First-principles data

| compound | symmetry | theory | remark | result |
|---|---|---|---|---|
| HfPtGa | P-6m2 | HSE06 | - | min. optical phonon freq. at Γ (imag. as negative) 89.54 cm^-1 |
| Rb2Mg2PSb | P4mm | WC | - | harmonic mean of the directional hole effective masses 0.534 m₀ |
| Nb₂PtSi₂ | Immm | PBEsol | - | average DOS within approximately ±0.2 eV of the Fermi level 0.354 states/eV per atom; Hill shear modulus 115.7 GPa; Young's modulus (Voigt–Reuss–Hill average) 295.5 GPa; direction-averaged Drude plasma frequency 3.546 eV; product of resistivity and electron mean free path, averaged over directions 18.73 10⁻¹⁶ Ω m²; VRH Poisson's ratio 0.277 |
| RbSnInBr₅Cl | P1 | HSE06 | doubtful: the cells may differ in a second way, such as a distortion that only some of them made, so their differences needn't come from the stated change | electron effective mass m* 0.85 m₀ |